HSE06 predicts that Ga5As2Sb3 in I-4m2 has a theoretical band gap of 0.71 eV.
r2SCAN gives the (110) surface of SnTe2 in Pa-3 (5.3 Å film) a theoretical smallest direct gap of 1.089 eV.
DSH predicts that trigonal silver fulminate (AgNCO) has a theoretical widest gap near the Fermi level of 5.883 eV and a theoretical gap between filled and empty levels of 5.883 eV.
optPBE-vdW predicts that a B-on-C substitution (B(C)) (site 1 of 3) in Hf5TiC3N3 in P3m1 (1 out of 9) has a density of states within about 0.4 eV of the Fermi level of 0.236 states/eV per atom.